- Sn5ZnO6 (Pmm2): r2SCAN+D3(BJ) longest Zn–neighbour distance in the first coordination sphere 2.023 Å
- MgZnSi2N4 (Pc), +1% biaxial strain in the (001) plane: PBE longest Zn–neighbour distance in the first coordination sphere 2.107 Å, strain perpendicular to the (001) plane -0.707 %
- CdZnCl2Br2 (Cm), +2% biaxial strain in the (100) plane: r2SCAN+D3(BJ) longest Zn–neighbour distance in the first coordination sphere 2.652 Å, strain perpendicular to the (100) plane -1.496 %
- ordered ZnS0.75Te0.25 (Cm), -1% biaxial strain in the (001) plane: r²SCAN longest Zn–neighbour distance in the first coordination sphere 2.571 Å, strain perpendicular to the (001) plane 0.886 %
- ZnHgSSe (Pmm2), -1.5% biaxial strain in the (001) plane: r²SCAN longest Zn–neighbour distance in the first coordination sphere 2.448 Å, strain perpendicular to the (001) plane 1.971 %
- Pt3Zn3Sb2 (Pmm2): PBEsol longest Zn–neighbour distance in the first coordination sphere 3.140 Å
- Mg2CdZnO4 (Pm), +0.8% biaxial strain in the (001) plane: PBE longest Zn–neighbour distance in the first coordination sphere 2.049 Å, strain perpendicular to the (001) plane -0.819 %
- MgCd2ZnTe4 (Pm), at 4.5 GPa: r²SCAN longest Zn–neighbour distance in the first coordination sphere 2.626 Å, volumetric strain -8.507 %
- BeCd4Zn3Te8 (Pm), +1% biaxial strain in the (100) plane: LDA longest Zn–neighbour distance in the first coordination sphere 2.654 Å, strain perpendicular to the (100) plane -0.882 %
- ZnAl6SiN8 (Pm), +1.5% biaxial strain in the (010) plane: PBE longest Zn–neighbour distance in the first coordination sphere 2.091 Å, strain perpendicular to the (010) plane -0.873 %
- MgHgZnTe3 (Imm2), +2% uniaxial strain along [010]: PBEsol longest Zn–neighbour distance in the first coordination sphere 2.675 Å, average lateral strain -0.670 %
- MgNiZn (Imma), -1.5% uniaxial strain along [100]: PBEsol longest Zn–neighbour distance in the first coordination sphere 2.444 Å, average lateral strain 0.391 %